Computed values

CuZn2GaS4 [I-42m] by r²SCAN, Reuss's bound at 300 K => Reuss bulk modulus K_R at 300 K (r2SCAN) 78.9 GPa
BiSbSeBr [R-3m] by DFT-r2SCAN => shear modulus G 9 GPa, Young's modulus of elasticity 23 GPa
Hg4CdAs2I4 [P21] by DFT-HSE06 => theoretical minimum direct band gap 1.63 eV, theoretical band gap with SOC 1.48 eV
rhombohedral NaScO2 [R-3m, no. 166] by DFT-HSE06 => theoretical minimum direct band gap 3.31 eV
Hf2NbIn [P4/mmm] by DFT-r2SCAN => magnetization M 0.00 μB/atom
tetragonal BaNb7O9 [P4/mmm, no. 123] by anisotropic Eliashberg theory in r²SCAN => anisotropic Migdal–Eliashberg critical temperature T_c (r²SCAN, SOC-corrected where applicable) 0.1 K
(001)-oriented monoclinic Mg2NiTa2O8 surface [C2/c, no. 15] by r²SCAN+U => γ_surf 1.33 J/m^2
ZnMnO3 [R-3] by DFT-r2SCAN => mass per unit volume 5.74 g/cm³, energy relative to the most stable decomposition products 9 meV atom⁻¹, crystal binding energy relative to isolated atoms 4.51 eV per atom
orthorhombic Mg(OH)F [Pnma, no. 62] by strained cells' stresses (r²SCAN) => AMSET input longitudinal modulus 142 GPa
monoclinic CuNb2Te4 [P21/m, no. 11] by r²SCAN+rVV10 => atomic volume 24.4 Å³ per atom
orthorhombic K2ZnTe2 [Ibam, no. 72] by ensemble Monte Carlo (on r²SCAN's valleys corrected by HSE06) => maximum of the electron velocity–field curve 0.44 10⁷ cm/s, electric field to reach 90% of the maximum electron drift velocity 200 kV/cm, electron drift mobility in the field direction from Monte Carlo simulation 27 cm² V⁻¹ s⁻¹, average electron energy at 100 kV/cm 0.053 eV, mean electron velocity over the first 50 nm of travel (E = 100 kV/cm) 0.24 10⁷ cm/s, electron v_d (100 kV/cm) 0.25 10⁷ cm/s
cubic Zr3Au2Al [Fd-3m, no. 227] by DFT-r2SCAN => magnetization M 0.00 μB/atom
SmFeAl4 [P21/m] by DFT-r2SCAN (remark: 4f moments left out) => highest magnetic moment on any atom 1.92 μ_B, volume magnetization μ_0M 0.00 T, absolute spin polarisation at the Fermi level 0.00 %, energy advantage of parallel spin alignment over the best alternative arrangement -73 meV per magnetic atom
monoclinic YCu2ScTe4 [P2/m, no. 10] by r²SCAN+rVV10 => ΔE_f -0.97 eV per atom
monoclinic Pr2Er3Se6 [C2/m, no. 12] by DFT-r2SCAN => ħω_p (r²SCAN) 4.18 eV, electrical resistivity of a square nanowire 8 nm wide at 300 K (r2SCAN) 48.4 μΩ-cm, r2SCAN electron-phonon resistivity at 77 K in the Ziman approximation 6.50 μΩ-cm, r2SCAN Drude scattering time τ at 300 K 8.3 fs, phonon-limited temperature coefficient of resistivity α (r2SCAN, 300 K) 0.349 % per K, ratio of the largest to the smallest principal resistivity calculated with r2SCAN 1.60
tetragonal Y4ThAs5 [I4/m, no. 87] by DFT-r2SCAN => magnetization M 0.00 μB/atom
orthorhombic Hf4PdCu [Cmmm, no. 65] by DFT-r2SCAN => atomic volume 19.0 Å³ per atom
tetragonal La2Te [I4/mmm, no. 139], wavelength: 633, thickness: 10 by DFT-PBEsol => b* 25, C* value in CIELAB colour space 25, flat-surface absorptance averaged over the solar spectrum 41 %, light transmittance τ_v of a layer of thickness 10 nm under daylight illumination 45 %, bandwidth of hyperbolic dispersion 0.00 eV, absolute reflectance anisotropy between polarizations at 633 nm 15 points
monoclinic BaAsF [P21/m, no. 11] by r²SCAN+rVV10 => shear modulus G 20 GPa, Young's modulus of elasticity 51 GPa
TbNbRu2 [P4/mmm] by DFT-r2SCAN => mass per unit volume 10.69 g/cm³, energy relative to the most stable decomposition products -54 meV atom⁻¹, density of states at the Fermi level 0.46 per eV per atom
monoclinic Dy2NiReO6 [P21/c, no. 14] by r²SCAN+U => Λ_50 (r2SCAN+U phonon BTE, 300 K) 35.3 nm, Γ_4ph/Γ_total of heat-carrying phonons at 300 K (r2SCAN+U, BTE) 16.0 %
tetragonal Ca2Pd4As3 [I-4m2, no. 119] by DFT-r2SCAN => magnetization M 0.00 μB/atom
rhombohedral HfTaC2 [R-3m, no. 166] by r²SCAN+rVV10 => majority-minus-minority spin polarisation of the current 0.00 %, root-mean-square band velocity at E_F 8.33 10⁵ m/s, minimum plasma energy ħω_p over all directions 6.32 eV, ρλ product 10.2 10⁻¹⁶ Ω m², minimum ρλ over the transport axes 9.5 10⁻¹⁶ Ω m², resistivity times electron mean free path along the axis where the product is largest 10.6 10⁻¹⁶ Ω m²
rhombohedral Ga3O3(AsO4) [R3m, no. 160] by strained cells' levels (r²SCAN, without spin-orbit coupling) => deformation potential Ξ of the conduction band 7.5 eV